{"formula": "orthorhombic AlNaK2As2", "sg": "Ibam, No. 72", "xc": "r²SCAN", "κL along the highest-κ direction at 300 K (r2SCAN, BTE) [W/m-K]": 3.20}
{"formula": "monoclinic CaMgAsO4F", "sg": "C2/c, No. 15", "xc": "evGW0 from r2SCAN", "evGW0 direct band gap [eV]": 8.20}
{"formula": "hexagonal yttrium orthoscandate (YScO3)", "sg": "P6_3cm, No. 185", "xc": "PBE0", "bandgap calculated with the PBE0 hybrid functional [eV]": 5.62, "experiment": "YScO3 (amorphous): band gap = 6.0 eV (film)"}
{"formula": "Pb2PoTe", "sg": "R-3m", "xc": "r2SCAN+rVV10", "shear modulus of elasticity [GPa]": 26, "Young's modulus [GPa]": 65}
{"formula": "chalcopyrite copper gallium ditelluride", "xc": "MPB, on r2SCAN+rVV10 with the gap of HSE06", "minimum wavelength for anomalous GVD in a waveguide [nm]": 1041}
{"formula": "monoclinic CdMg2S3", "sg": "Cc, No. 9", "xc": "a fit to the RPA's screening (on r2SCAN's bands)", "range-separation parameter [Å⁻¹]": 1.21}
{"formula": "tetragonal Nb4BaO6", "sg": "P4/mmm, No. 123", "xc": "r²SCAN", "mass density [g/cm^3]": 6.96, "energy relative to competing phases [meV atom⁻¹]": -3, "E_coh [eV/atom]": 6.74, "total DOS at the Fermi energy [per eV per atom]": 0.21}
{"formula": "Mg2ZnTe3", "sg": "Cc", "xc": "Boltzmann equation in r2SCAN+rVV10", "κph anisotropy ratio (max/min, 300 K, r2SCAN-BTE)": 1.13, "smallest eigenvalue of the κL tensor at 300 K (r2SCAN-BTE) [W/m-K]": 9.45, "r2SCAN BTE mode-averaged phonon linewidth normalized by frequency at 300 K [%]": 0.95, "average κL at 300 K (BTE, r2SCAN) [W/m-K]": 9.98}
{"formula": "orthorhombic TiBi2O5", "sg": "Cmc2_1, No. 36", "xc": "DD-r2SCANH with spin-orbit coupling", "DD-r²SCANH Eg(min. direct) − Eg(fundamental) [eV]": 0.02}
{"formula": "monoclinic TiSi2O6", "sg": "C2/c, No. 15", "xc": "Boltzmann equation in r2SCAN", "wave-like tunneling fraction of the lattice thermal conductivity at 300 K from the Boltzmann transport equation with r2SCAN [%]": 4.41, "κph anisotropy ratio (max/min, 300 K, r2SCAN-BTE)": 1.62, "smallest eigenvalue of the κL tensor at 300 K (r2SCAN-BTE) [W/m-K]": 8.50, "r2SCAN BTE mode-averaged phonon linewidth normalized by frequency at 300 K [%]": 1.21, "average lattice thermal conductivity at 300 K (r2SCAN) [W/m-K]": 10.35}
{"formula": "orthorhombic MnMo2WB4", "sg": "Amm2, No. 38", "xc": "r²SCAN", "formation energy [eV/atom]": -0.46}
{"formula": "tetragonal AlNaSe2", "sg": "I-42d, No. 122", "xc": "r2SCAN+rVV10", "mass density [g/cm^3]": 3.37, "E_coh [eV/atom]": 3.78}
{"formula": "orthorhombic SnZn2SiN4", "sg": "Pmn2_1, No. 31", "xc": "the Wannier-Mott model (on r2SCAN's masses and permittivity)", "remark": "by the Wannier-Mott model", "computed binding energy of the exciton associated with the optical gap [eV]": 0.08}
{"formula": "popovite (Cu5O10As2)", "xc": "r2SCAN+U with independent particles and r2SCAN+U's gap", "polarization-dependent absorption edge shift [eV]": 0.08, "high-frequency dielectric constant ε∞ in the independent-particle approximation": 4.53, "α(589 nm) [per μm]": 2.65, "photovoltaic efficiency limit for an absorber thickness of 30 nm [%]": 7.1}
{"formula": "monoclinic HfSi2O6", "sg": "C2/c, No. 15", "xc": "r²SCAN", "remark": "without LO-TO splitting", "highest-frequency Γ mode without LO–TO splitting [cm^-1]": 1114}
{"formula": "tetragonal Al4BeNa8Si7O24Cl2", "sg": "P-4, No. 81", "case": "(101) face", "xc": "r²SCAN", "remark": "perhaps lowered by a distortion", "surface energy σ [J/m²]": 0.94}
{"formula": "columbite-type magnesium metaniobate", "xc": "perturbation theory (r2SCAN)", "electronic dielectric constant supplied to AMSET": 4.6}
{"formula": "orthorhombic Mo3Ti3B4", "sg": "Amm2, No. 38", "case": "(111) face", "xc": "r²SCAN", "surface energy σ [J/m²]": 3.35}
{"formula": "GeNb2O6", "sg": "C2/c", "xc": "r²SCAN", "computed EP at the smallest direct gap [eV]": 0.51}
{"formula": "fingerite (V6Cu11O26)", "case": "temperature: 300", "xc": "Boltzmann equation in PET-OMat, on a structure that the potential relaxed and DFT didn't", "average fractional linewidth Γ/ω at T = 300 K from the phonon BTE with an ML potential [%]": 4.81, "relative coherence contribution to the lattice thermal conductivity at 300 K (BTE, machine-learned potential) [%]": 39.73, "four-phonon scattering fraction for heat-carrying phonons at 300 K (BTE, MLIP) [%]": 19.5, "MLIP-BTE mean free path Λ50 at 50% thermal conductivity accumulation at 300 K [nm]": 13.7}
{"formula": "tetragonal Ni2USi2", "sg": "I4/mmm, No. 139", "xc": "Meep, on r2SCAN", "wire-grid polarizer extinction ratio at 365 nm [dB]": 23.0, "WGP transmission T (λ = 365 nm) [%]": 67}
{"formula": "Mg4Zr3", "sg": "I4/mmm", "xc": "r²SCAN", "mass density [g/cm^3]": 3.90, "energy relative to competing phases [meV atom⁻¹]": 11, "E_coh [eV/atom]": 3.43, "total DOS at the Fermi energy [per eV per atom]": 0.61}
{"formula": "trigonal CrLaTeO6", "sg": "P-31c, No. 163", "xc": "r2SCAN+U", "net spin moment [μ_B/atom]": 0.00}
{"formula": "monoclinic FeCuAg2O4", "sg": "C2/m, No. 12", "xc": "r2SCAN+U", "net spin moment [μ_B/atom]": 0.07}
{"formula": "rhombohedral RuCa3O6", "sg": "R-3, No. 148", "xc": "r²SCAN", "formation energy [eV/atom]": -2.41}
{"formula": "CuGe2As3", "sg": "Cc", "xc": "r2SCAN+rVV10, with independent particles", "imaginary part of the film's refractive index at 193 nm": 2.40, "film refractive index at 193 nm": 1.38, "thickness giving an optical density (OD) of 3 at a wavelength of 193 nm [nm]": 46}
{"formula": "cubic cadmium(II) telluride", "xc": "phonons at Γ and the response to a field (r2SCAN+rVV10)", "εs (AMSET input)": 10.4, "effective energy of the polar optical phonons [meV]": 21}
{"formula": "monoclinic BeLi2SiS4", "sg": "Pc, No. 7", "xc": "r2SCAN+rVV10", "shear modulus of elasticity [GPa]": 29, "Young's modulus [GPa]": 73}
{"formula": "thallium indium sulfide-III", "xc": "r²SCAN", "mass density [g/cm^3]": 6.59, "energy relative to competing phases [meV atom⁻¹]": -22, "E_coh [eV/atom]": 3.29}
{"formula": "trigonal Pb2BO3Br", "sg": "P321, No. 150", "xc": "r2SCAN with independent particles and HSE06's gap, at long wavelengths", "independent-particle birefringence Δn in the long-wavelength limit": 0.017, "static refractive index in the independent-particle approximation": 1.99}
{"formula": "triclinic Hf2Na6O7", "sg": "P-1, No. 2", "xc": "r²SCAN", "electronic part of the relative permittivity at the r²SCAN level": 3.13}
{"formula": "yellow-phase rubidium triiodoplumbate", "xc": "HSE06+D3", "volume per atom [A^3/atom]": 40.6}